Q: What does r²SCAN give for CaFeN2 (calcium iron nitride) (space group #122)?
A: The density is 4.16 g/cm³, the cohesive energy is 4.63 eV/atom and the states at Fermi level is 0.307 per eV per atom.

Task: estimate the HSE06 result for LuBiF6 (lutetium bismuth fluoride) (space group #11).
Answer: computed least direct gap 6.90 eV

Task: estimate the r2SCAN+U result for SrCo2OsO6 (strontium cobalt osmium oxide) (space group #163).
Answer: volume 13.6 Å³/atom

Task: estimate the r²SCAN result for beryllium metaphosphate (BeP2O6) (space group #121).
Answer: computed band gap 6.95 eV